hexagonal ZrSiC2 (P63mc, no. 186); DFT-PBEsol; formation energy 0.00 eV/atom
tetragonal Mg6AgSn (P4/mmm, no. 123); rMS-RPBEl; formation energy -0.13 eV/atom